Crystal	Space group	Case	Functional	Remark	Result
polar orthorhombic (Pca21) HfO2 with Mg on 3.12% of the cation sites and compensating vacancies on 1.56% of the O sites	-	(001) film at +1% biaxial strain, one quasi-random Hf31MgO63 cell, uniform polarization reversal with oxygen crossing the cation planes, through Pbcm	HSE06 on r2SCAN+rVV10 geometries	not checked against measurements	energy barrier to polarisation reversal, ΔE_b 192.8 meV per formula unit
diffusion of the Si vacancy along the coincidence interface of Si-terminated CoSi2(111) with bcc Ta(110)	-	matched at 5:8 surface cells, rotated by 24.7°, Ta strained by 0.5% and -1.5%	DFT-r2SCAN	this method missed its lab check; an idealized interface	migration barrier E_m, [-101] direction 2.25 eV; migration barrier E_m, [1-21] direction 2.25 eV; lowest activation energy for migration along the boundary minus that in the bulk 0.33 eV; migration barrier in the easiest direction minus the bulk's, plus the segregation energy -1.22 eV
beta-silicon nitride	No. 176	Pt substitutional on Si, net spin 1 μB at charge +1 and 0 μB at charge 0	HISS	such values missed their lab check	vertical emission energy for recombination of a conduction band electron with the defect in charge state +1 4.81 eV; Franck-Condon photoionization energy for electron release from charge 0 6.14 eV; vertical emission energy for radiative capture of a hole by the defect in charge state 0 0.49 eV; vertical optical ionization energy, hole to the valence band, initial charge state +1 1.81 eV
gaseous Cr(CO)4	-	name: tetracarbonylchromium	PBE0-D3(BJ)//ωB97X-D3(BJ)	not checked against measurements	EA_v 1.56 eV; EA_ad 1.81 eV; E(neutral) − E(anion) at the anion's equilibrium geometry 2.01 eV
wurtzite GaN with Li on 4.17% of the cation sites and Nb on 4.17% of the cation sites	-	stress-free, one quasi-random Ga44Li2Nb2N48 cell	DFT-r2SCAN	not checked against measurements	longitudinal acoustic velocity along c (open circuit) 7.80 km s⁻¹
alpha-quartz silicon dioxide	No. 154	Cu substitutional on Si, net spin 3 μB at charge 0 and 2 μB at charge -1	DD-r2SCAN	-	trap level E_t − E_v (-1/0) 3.39 eV; trap depth E_c − E_t (-1/0) 7.19 eV
a Ge dangling bond (backed by three Ge) near the interface of GeO2 on Ge(001) (model 2)	-	0.0 Å into the Ge from interface 2	HISS	one site in one model; the same calculation in HSE06 failed its lab check on Si and SiC	ε(0/-1) − E_VBM, Ge 0.26 eV
silyl-transfer reaction Al(CH3)3 + Si2H6 → Al(SiH3)(CH3)2 + SiH3CH3 in the gas phase	-	-	ωB97M-V//ωB97X-D3(BJ)	not checked against measurements	heat of reaction ΔH at 298 K 1.9 kJ/mol; ΔG of reaction at 100 °C and 1 bar -3.2 kJ/mol; ΔG of reaction at 200 °C and 1 bar -4.3 kJ/mol; ΔG of reaction at 300 °C and 1 bar -5.4 kJ/mol; ΔG of reaction at 400 °C and 1 bar -6.4 kJ/mol
SiClOCH(CH3)2* dissociation into SiOCH(CH3)2* and Cl* on the Si-terminated C49-TiSi2(021) surface (a < c < b)	-	-	rev-vdW-DF2	the surface itself rearranges; the barrier may be too low, as DFT didn't follow the whole path	Si–Cl distance in the transition state, breaking bond 2.64 Å; abs(ν_imag) at the TS, rigid slab 51 cm^-1; net atomic Bader charges summed over the adsorbate in the transition state -0.55 e; ΔZPE‡ (forward) -0.01 eV
antiparallel bilayer of MoSe2 in AbA CbC stacking	-	sites lettered from the bottom, anions in capitals	rev-vdW-DF2 with spin-orbit coupling	not checked against measurements	theoretical band-gap energy 1.24 eV
polar orthorhombic (Pca21) Hf0.5Zr0.5O2 with Sb on 12.5% of the cation sites and compensating vacancies on 3.12% of the O sites	-	stress-free, one quasi-random Hf14Zr14Sb4O62 cell	DFT-HSE06	-	one third of the trace of the static dielectric tensor at fixed strain 32.4; clamped static relative permittivity along a (long axis) 24.9; static dielectric constant along b at fixed strain 30.0; low-frequency dielectric constant along [001], the polar axis, at constant strain 42.3
H_i in a-In-Ga-Zn-O (In:Ga:Zn = 2:1:2)	-	mean over samples, Fermi level at the conduction band minimum, against ½H2	DFT-r2SCAN	a learned potential made the glass; the activation energy is too high, to judge by measurements	E_form,min + E_mig (long-range), charge +1 -0.14 eV
amorphous-phase InGaZnO4	-	Ga atom (with a share of the trapped electrons; neighbours O at 1.84, 1.84 and 1.94 Å; nearest metal Ga at 2.60 Å; 2.92 Å from the defect) at an O vacancy holding one H (charge -1; as H on metal; the missing O was bonded to 1 In, 1 Ga and 1 Zn; nearest metals Zn at 2.0 Å, In at 2.1 Å, Ga at 2.2 Å, Ga at 2.6 Å and Ga at 2.9 Å)	LAK ΔSCF on r2SCAN geometries	not checked against measurements; a learned potential made the glass; it may ionize in a larger cell; metals trap two of the electrons, and in HSE06 such forms are almost never as stable as charge +1; without the cell's charged background, about 0.2 eV higher per unit of positive charge	Ga 2p core-level shift (CLS) from the mean Ga binding energy in the pristine film -0.73 eV
pair of neutral Se and Ir atoms in vacuum	-	lowest electronic state found, head-on collision, by centre-of-mass energy	scalar-relativistic ωB97M-V	not checked against measurements	minimum internuclear distance at a collision energy of 300 eV 0.921 Å; minimum internuclear distance at a collision energy of 1000 eV 0.682 Å; minimum internuclear distance at a collision energy of 3000 eV 0.505 Å
a-In–Ga–Zn–O with cation ratio In:Ga:Zn = 1:2:1	-	O atom (of a hydroxyl; neighbours Zn at 2.06 Å (which has 4 O), In at 2.21 Å (5 O), In at 2.37 Å (5 O); H at 0.990 Å; 0.99 Å from the defect) at interstitial H (charge -1; as a hydroxyl; nearest metals Zn at 2.3 Å, Zn at 2.4 Å, Ga at 2.5 Å, In at 2.7 Å and In at 3.0 Å)	LAK ΔSCF on r2SCAN geometries	a learned potential made the glass; metals trap two of the electrons, and in HSE06 such forms are almost never as stable as charge +1; without the cell's charged background, about 0.2 eV higher per unit of positive charge	O 1s core-level shift (CLS) from the mean O binding energy in the pristine film 0.72 eV
alpha-arsenic selenide	-	N interstitial defect, in the growth that favours it most, with chemical potentials relative to the elements of -1.03 eV for N	r2SCAN+rVV10 with HSE06 band edges + a hydrogenic model with r2SCAN's band mass	a lower state may be missing; not checked against measurements	E_f(q = 0, E_F = E_VBM) 3.79 eV